Simulation summary

r²SCAN+rVV10 gives the (110) surface of Na3Cd2In9 (Immm) a surface energy of 0.63 J/m².
r2SCAN predicts that CaMg4Ir (Pmma) has a D_calc of 3.95 g cm⁻³, an energy above the convex hull of competing phases of 20 meV per atom, a cohesive energy (E_coh) of 2.94 eV per atom and a DOS at the Fermi level of 0.49 per eV per atom.
HSE06 gives AlSiS (R-3m) a theoretical Eg of 1.49 eV.
Boltzmann equation in r²SCAN+rVV10 gives InOBr (indium oxybromide) (#59) a coherence fraction κC/(κP + κC) at room temperature from r2SCAN BTE calculations of 1.67 %, a κL,max/κL,min at room temperature (r2SCAN, BTE) of 10.52, a lattice thermal conductivity along the least conductive direction at room temperature (dispersion-corrected r2SCAN) of 0.66 W/(m·K), a mean fractional phonon linewidth ⟨Γ/ω⟩ at room temperature from vdW-corrected r²SCAN of 2.6 % and a directionally averaged lattice thermal conductivity κL at room temperature from the r2SCAN phonon BTE of 4.77 W/(m·K).
r²SCAN+rVV10 gives Ba3Se2S (#164) a modulus of elasticity in shear of 24 GPa and a tensile modulus of 62 GPa.
r²SCANh gives Ca5Ge3O11 (P-1) a magnetic moment of 0.00 μB per atom.
r2SCAN gives a (100) slab of Sr3Ge2N2 (#11) a work function Φ of 3.03 eV.
r2SCAN predicts that MgCr2O4 (Fd-3m) has a mean free path above which phonons carry half of the heat at room temperature (Boltzmann transport, r²SCAN) of 226.3 nm and a proportion of heat-carrying phonon scattering due to four-phonon interactions in an r2SCAN BTE calculation at room temperature of 4.0 %.